At the r2SCAN level, Ba$_2$Pd$_4$AuGa$_3$ in P$\bar{4}$m2, no. 115 (remark: metallic, and in good metals electrons carry most of the heat) shows a bulk modulus divided by modulus of rigidity of 4.76, a longitudinal sound velocity v$_L$ of 3.47 km/s, a v$_t$ of 1.40 km/s, an average sound velocity of 1.59 km/s, a θ$_D$ of 170 K and a minimum lattice thermal conductivity κ$_{min}$ of 0.45 W m-1 K-1.
At the r2SCAN level, Hf$_3$TaMn$_4$ in P4/mmm, no. 123 (remark: metallic, and in good metals electrons carry most of the heat) shows a bulk modulus divided by modulus of rigidity of 1.90, a longitudinal sound velocity v$_L$ of 4.32 km/s, a v$_t$ of 2.40 km/s, an average sound velocity of 2.67 km/s, a θ$_D$ of 314 K and a minimum lattice thermal conductivity κ$_{min}$ of 0.79 W m-1 K-1.
According to r2SCAN, V3Al in Fm-3m has a bulk modulus divided by modulus of rigidity of 1.85, a longitudinal sound velocity v$_L$ of 6.97 km/s, a v$_t$ of 3.91 km/s, an average sound velocity of 4.35 km/s, a θ$_D$ of 534 K and a minimum lattice thermal conductivity κ$_{min}$ of 1.4 W m-1 K-1.
According to r2SCAN+rVV10, C16H12MnN8 in C2/c has a bulk modulus divided by modulus of rigidity of 3.41, a longitudinal sound velocity v$_L$ of 3.50 km/s, a v$_t$ of 1.61 km/s, an average sound velocity of 1.81 km/s, a θ$_D$ of 242 K and a minimum lattice thermal conductivity κ$_{min}$ of 0.75 W m-1 K-1.
According to r2SCAN, Hg3ZrS2F6 in P-3m1 has a bulk modulus divided by modulus of rigidity of 2.25, a longitudinal sound velocity v$_L$ of 2.85 km/s, a v$_t$ of 1.50 km/s, an average sound velocity of 1.68 km/s, a θ$_D$ of 188 K and a minimum lattice thermal conductivity κ$_{min}$ of 0.46 W m-1 K-1.
According to r2SCAN, HfS$_2$ (hafnium disulphide) in P2$_1$/m, no. 11 has a bulk modulus divided by modulus of rigidity of 1.98, a longitudinal sound velocity v$_L$ of 4.63 km/s, a v$_t$ of 2.54 km/s, an average sound velocity of 2.84 km/s, a θ$_D$ of 311 K and a minimum lattice thermal conductivity κ$_{min}$ of 0.73 W m-1 K-1.
According to r2SCAN, Ta$_2$Nb in P$\bar{3}$m1, no. 164 (remark: metallic, and in good metals electrons carry most of the heat) has a bulk modulus divided by modulus of rigidity of 3.36, a longitudinal sound velocity v$_L$ of 4.40 km/s, a v$_t$ of 2.03 km/s, an average sound velocity of 2.29 km/s, a θ$_D$ of 260 K and a minimum lattice thermal conductivity κ$_{min}$ of 0.69 W m-1 K-1.
According to r2SCAN, Sc$_2$Ni$_2$Rh$_4$B in I4/mmm, no. 139 (remark: metallic, and in good metals electrons carry most of the heat) has a bulk modulus divided by modulus of rigidity of 2.32, a longitudinal sound velocity v$_L$ of 5.98 km/s, a v$_t$ of 3.13 km/s, an average sound velocity of 3.50 km/s, a θ$_D$ of 439 K and a minimum lattice thermal conductivity κ$_{min}$ of 1.2 W m-1 K-1.